Simulation summary

When Sc$_{2}$Ni$_{3}$As (P6$_{3}$/mmc) is calculated with GGA-PBE, the formation energy is -0.70 eV/atom.

When LiBePO$_{4}$ (R3) is calculated with r²SCAN, the density is 2.71 g/cm³, the energy above competing phases is -32 meV/atom and the cohesive energy is 5.58 eV/atom.

When K$_{2}$CaPdF$_{6}$ (R$\bar{3}$) is calculated with HSE06, the computed band gap is 4.39 eV.

We ran r²SCAN on TiCrB$_{2}$ (Amm2) and found that its shear modulus is 224.4 GPa and its Young's modulus is 524 GPa.

When Tl4Ni7(PO4)6 (Cm) is calculated with r2SCAN+U, the density is 5.96 g/cm³ and the energy above competing phases is 5 meV/atom.

We ran r2SCANh on TlCdCl$_{3}$ (Pnma) and found that its formation energy is -1.35 eV/atom.

When BaNi$_{2}$TeO$_{6}$ (P$\bar{3}$1m) is calculated with r2SCAN+U, the density is 5.11 g/cm³ and the energy above competing phases is 40 meV/atom.

When TlMn2CrO6 (Cmcm) is calculated with HSE06, the band gap by HSE06 is 3.00 eV.

When CrNiP (Pnma) is calculated with r²SCAN, the density is 6.62 g/cm³, the energy above competing phases is -121 meV/atom, the cohesive energy is 4.45 eV/atom and the states at Fermi level is 0.15 per eV per atom.

We ran r2SCAN+U on Ni$_{2}$FeSbO$_{6}$ (R$\bar{3}$) and found that its largest atomic moment is 3.92 μB, its magnetisation is 0.00 T and its lead of parallel spins over the best other order is -63 meV per magnetic atom.

We ran G0W0@r2SCAN on Li2SnN2 (P-3m1) (start: r²SCAN) and found that its least direct gap by G0W0 from r2SCAN is 3.69 eV and its excess of the least direct gap over the band gap by G0W0 from r2SCAN is 0.27 eV.

We ran r2SCAN+rVV10 on Li$_{2}$MnCl$_{4}$ (C2/m) and found that its volume is 19.3 Å³/atom.